With HSE06 on r2SCAN geometries, we obtain for a Ga atom (bonded to 5 O; to 4 O without the defect; 3.71 Å from the defect) at an O vacancy with one H 2.1 Å away (charge +1; as H on metal; the missing O was bonded to 3 Ga; the metals nearest to the vacant site are Ga at 1.9 Å, Ga at 2.2 Å, Ga at 2.4 Å, Zn at 2.6 Å and Zn at 2.7 Å) in amorphous Ga-Zn oxide (Ga:Zn = 1:2) (remark: such values missed their lab check; a learned potential made the glass) a C_Q (e²qQ/h) of ⁷¹Ga of -22.7 MHz.
Calculations on a Ga atom (neighbours O at 1.89, 1.89, 1.94, 2.04 and 2.04 Å; nearest metal Ga at 3.08 Å; 3.77 Å from the defect) at interstitial H (charge +1; as a hydroxyl; nearest metals In at 2.6 Å, In at 2.8 Å, In at 2.8 Å, Ga at 3.3 Å and In at 3.6 Å) in amorphous In-Ga mixed oxide with a molar In-to-Ga ratio of 2:1 with r2SCAN (remark: such values missed their lab check; a learned potential made the glass) yield a C_Q (e²qQ/h) of ⁷¹Ga of 20.3 MHz and a quadrupolar asymmetry of 0.66.
Calculations on a Ga atom (bonded to 4 O; 2.29 Å from the defect) at interstitial H (charge -1; as H on metal; nearest metals Ga at 1.6 Å, Ga at 2.3 Å, Ga at 2.4 Å, Ga at 2.9 Å and In at 3.2 Å) in amorphous In-Ga mixed oxide with a molar In-to-Ga ratio of 1:5 with HSE06 on r2SCAN geometries (remark: such values missed their lab check; a learned potential made the glass; usually not the lowest form at this charge) yield a C_Q (e²qQ/h) of ⁷¹Ga of -19.5 MHz.
Calculations on a Ga atom (bonded to 4 O at 1.80 to 1.85 Å) in amorphous In-Ga oxide (In:Ga = 1:1) (defect-free, quenched sample 6) with r2SCAN (remark: such values missed their lab check; a learned potential made the glass; the sign means little, as η is near 1) yield a C_Q (e²qQ/h) of ⁷¹Ga of 10.2 MHz and a quadrupolar asymmetry of 0.93.
Calculations on a Ga atom (neighbours O at 1.86, 1.87, 1.91 and 2.19 Å; H at 1.66 Å; nearest metal Zn at 3.03 Å; 1.66 Å from the defect) at an O vacancy holding one H (charge -1; as H on metal; the missing O was bonded to 2 In and 1 Zn; nearest metals In at 1.8 Å, In at 1.9 Å, Zn at 2.2 Å, Ga at 2.8 Å and Ga at 3.0 Å) in a-InGaZnO₄ with r2SCAN (remark: such values missed their lab check; a learned potential made the glass; the structure isn't a minimum in HSE06; it may ionize in a larger cell; metals trap two of the electrons, and in HSE06 such forms are almost never as stable as charge +1; the sign means little, as η is near 1) yield a C_Q (e²qQ/h) of ⁷¹Ga of 10.1 MHz and a quadrupolar asymmetry of 0.94.
With LAK on r2SCAN geometries, we obtain for a Ga atom (with a share of the trapped electrons; neighbours O at 1.86, 1.88 and 2.05 Å; nearest metal Zn at 2.41 Å; 2.38 Å from the defect) at an O vacancy holding one H (charge -1; as H on metal; the missing O was bonded to 2 Ga and 2 Zn; nearest metals Zn at 1.3 Å, Ga at 1.9 Å, Ga at 2.4 Å, Zn at 2.5 Å and Zn at 2.9 Å) in a-In–Ga–Zn–O with cation ratio In:Ga:Zn = 1:1:4 (remark: such values missed their lab check; a learned potential made the glass; metals trap two of the electrons, and in HSE06 such forms are almost never as stable as charge +1) a C_Q (e²qQ/h) of ⁷¹Ga of -30.9 MHz and a quadrupolar asymmetry of 0.69.
With LAK on r2SCAN geometries, we obtain for a Ga atom (bonded to 4 O; 3.52 Å from the defect) at interstitial H (charge +1; as a hydroxyl; nearest metals Ga at 2.5 Å, Zn at 2.6 Å, Ga at 3.2 Å, Zn at 3.3 Å and Ga at 3.3 Å) in amorphous Ga-Zn mixed oxide with a molar Ga-to-Zn ratio of 2:1 (remark: such values missed their lab check; a learned potential made the glass; includes a lasting rearrangement of the glass) a C_Q (e²qQ/h) of ⁷¹Ga of 13.3 MHz.
Calculations on a Ga atom (bonded to 4 O; 3.66 Å from the defect) at an O vacancy holding two H (charge 0; as two H on metals; the missing O was bonded to 2 Ga and 2 Zn; nearest metals Zn at 1.9 Å, Ga at 2.0 Å, Ga at 2.1 Å, Zn at 2.4 Å and Zn at 3.4 Å) in a-In–Ga–Zn–O with cation ratio In:Ga:Zn = 1:3:2 with r2SCAN (remark: such values missed their lab check; a learned potential made the glass) yield a C_Q (e²qQ/h) of ⁷¹Ga of -17.0 MHz and a quadrupolar asymmetry of 0.42.
With LAK on r2SCAN geometries, we obtain for a Ga atom (bonded to 4 O; 3.80 Å from the defect) at interstitial H (charge -1; as H on metal; nearest metals Ga at 1.7 Å, In at 1.9 Å, In at 2.4 Å, Ga at 2.9 Å and Ga at 3.4 Å) in amorphous In-Ga mixed oxide with a molar In-to-Ga ratio of 1:2 (remark: such values missed their lab check; a learned potential made the glass; usually not the lowest form at this charge) a C_Q (e²qQ/h) of ⁷¹Ga of -16.1 MHz.
With r2SCAN, we obtain for a Ga atom (bonded to 4 O; 2.88 Å from the defect) at an O vacancy holding one H (charge +1; as H on metal; the missing O was bonded to 2 Ga and 1 Zn; nearest metals Ga at 2.0 Å, Ga at 2.0 Å, Zn at 2.6 Å, Ga at 3.1 Å and Ga at 3.3 Å) in amorphous Ga-Zn mixed oxide with a molar Ga-to-Zn ratio of 5:1 (remark: such values missed their lab check; a learned potential made the glass) a C_Q (e²qQ/h) of ⁷¹Ga of 16.6 MHz and a quadrupolar asymmetry of 0.44.
Calculations on a Ga atom (with a share of the trapped electrons; neighbours O at 1.88, 1.90, 2.06 and 2.08 Å; nearest metal Ga at 2.41 Å; 3.46 Å from the defect) at interstitial H (charge -1; as a hydroxyl; nearest metals Ga at 2.4 Å, Ga at 2.6 Å, Ga at 2.6 Å, Ga at 2.7 Å and Ga at 2.8 Å) in a-Ga₂O₃ with LAK on r2SCAN geometries (remark: such values missed their lab check; a learned potential made the glass; metals trap two of the electrons; includes a lasting rearrangement of the glass) yield a C_Q (e²qQ/h) of ⁷¹Ga of -26.6 MHz and a quadrupolar asymmetry of 0.57.
Calculations on a Ga atom (bonded to 4 O; 3.29 Å from the defect) at an O vacancy (charge +2; the missing O was bonded to 2 Ga and 1 Zn; nearest metals Zn at 2.3 Å, Ga at 2.9 Å, Ga at 2.9 Å, Zn at 3.0 Å and Zn at 3.2 Å) in amorphous Ga-Zn oxide (Ga:Zn = 1:5) with LAK on r2SCAN geometries (remark: such values missed their lab check; a learned potential made the glass; includes a lasting rearrangement of the glass) yield a C_Q (e²qQ/h) of ⁷¹Ga of -21.3 MHz.